Task: estimate the r²SCAN result for CaMg₄Ag₂ (Cmmm, #65).
Answer: mean Bader charge (Ca) 1.42 e, mean Bader charge (Mg) 0.81 e and mean Bader charge (Ag) -2.34 e

Task: estimate the r²SCAN result for Ba₂MgTe₃O₁₂ (R3̄m, #166).
Answer: mean Bader charge (Ba) 1.71 e, mean Bader charge (Mg) 1.77 e, mean Bader charge (Te) 3.46 e and mean Bader charge (O) -1.30 e